With ωB97M(2) with measured sublimation enthalpies and rev-vdW-DF2's formation energy of the solid, we obtain for the reaction 1/2 [NiCl2]2(g) + 5/2 SiH4(g) → NiSi2(s) + 1/2 SiCl4(g) + 5 H2(g) (remark: the same calculation in ωB97M-V missed its lab check) a change in enthalpy on reaction, ΔH, at 298 K of -3.35 eV.
Calculations on the gas-phase dissociative electron attachment e⁻ + BMe2(OtBu) → BMe2⁻ + OtBu with CCSD(T)//ωB97X-D3(BJ) (remark: not checked against measurements) yield a thermodynamic threshold energy at 0 K of 5.69 eV.
With PBE0-D3(BJ) on r2SCAN+rVV10 geometries, we obtain for the reaction Ti-O + HF → Ti-F + H-O of one molecule with one Ti-O bond in amorphous SrTiO3 (at one 1.78 Å bond picked as typical, with the attacked Ti bonded to 4 O, and the leaving O to 1 Ti and 3 Sr at angles of 99°, 108° and 133° to the bond) (remark: a learned potential made the glass; the molecule splits at another bond first; the attacked bond doesn't fully break) a calculated Eg(Γ) of the product cell of 5.36 eV.
Calculations on intact adsorbed HfCp2Cl2 on hydroxylated (-111) face of monoclinic-phase HfO2 bearing 2.3 terminal and 2.3 bridging OH groups per square nanometer (θ = 0.76 nm⁻²) with r2SCAN on r2SCAN+rVV10 geometries yield an adsorption-induced vacuum level shift ΔE_vac (relative to the surface without adsorbate) of -0.41 eV.